Formula; System; Method; Remark; Quadrupole coupling C_Q of ⁷¹Ga [MHz]; Field-gradient asymmetry η
amorphous InGaZnO4 (a-InGaZnO4); "Ga atom (bonded to 5 O; 1.98 Å from the defect) at an O vacancy (charge +2; the missing O was bonded to 1 In, 1 Ga and 2 Zn; nearest metals Ga at 2.0 Å, Zn at 2.1 Å, Zn at 2.2 Å, In at 2.4 Å and Ga at 3.5 Å)"; r²SCAN; "such values missed their lab check; a learned potential made the glass"; -11.3; 0.88